Computed values

[HSE06] orthorhombic CaF5Li3 [Immm]: calculated band gap = 9.64 eV
[r²SCAN] tetragonal B2CRh2Y [I4/mmm]: net moment = 0.00 μB/atom
[r²SCAN] hexagonal OSr [P63/mmc]: calculated least direct gap = 3.82 eV; vs expt.: OSr (NaCl type, Fm-3m): smallest direct gap 5.79 eV (single crystal, 2 K, direct gap at X point)
[PBE] hexagonal Bi3Mg4 [P63/mmc]: volume = 28.8 Å³/atom